Simulation summary

FeAgI₄ (I-4) / B1WC (remark: not the ground state) / computed energy band gap 1.60 eV
Zn₃Be₂STe₄ (R3m) / PBEsol / lowest zone-center optical phonon frequency (negative if imaginary) 32.48 cm⁻¹
TiCs₂Se₃ (Cmcm), (010) in-plane biaxial strain of -1% / HSE06 / computed energy band gap 1.75 eV
Mg₂CaSr₃ (P4/mmm) / r²SCAN / DOS within ~0.2 eV of EF 0.940 states/eV per atom / ħω_p (directional average) 3.617 eV / intraband plasma frequency ωp (E ∥ ab) 3.775 eV / direction-averaged resistivity scaling figure of merit (ρ0λ) 18.55 10⁻¹⁶ Ω m² / in-plane ρλ product 17.67 10⁻¹⁶ Ω m² / ρλ along the c-axis 20.60 10⁻¹⁶ Ω m²
Sc₂Ge (P-3m1) / HSE06+D3(BJ) / enthalpy of formation -0.30 eV per atom
SnSiC (Cm) / RPA@r²SCAN / enthalpy of formation 0.54 eV per atom
Ti₂Si₅C₇ (R3m) / PBEsol / enthalpy of formation -0.16 eV per atom
TeO₃ (P6₃22) / r²SCAN / lattice parameter a 4.761 Å / c 4.444 Å / density 6.685 g cm⁻³ / mean NN distance 1.925 Å; vs expt.: TeO3 (R-3c): density = 5.07 g/cm³
PbZnS2 (Pmn21) / LDA (remark: doubtful: it relaxed to a cell whose proportions differ from the given one's by over 8%) / CBM effective mass 0.32 mₑ
ZnN₆ (P2₁/c), uniaxial strain ∥ [010]: -0.75% / GAM / computed energy band gap 3.69 eV
RuTi₃CN₃ (P4mm), same cell size and shape as Ti₃NbCN₃ / HISS / DOS within ~0.2 eV of EF 0.150 states/eV per atom
SnGe₂SiO₈ (P2/m) / PBE0 / computed energy band gap 4.65 eV